Computed values

| Crystal | Space group | Theory | Remark | Result |
|---|---|---|---|---|
| InAl3As3Sb | R3m | HSE | - | calculated largest gap near E_F 1.148 eV; calculated energy of the lowest unoccupied state relative to the highest occupied state 1.148 eV |
| Ba2Ag2Zn4GaPb | C2 | PET-MAD-S 1.6 (machine-learned potential) | doubtful | mixing enthalpy with respect to Imm2 BaAgZn2Ga and Imm2 BaAgZn2Pb -8.721 meV per atom |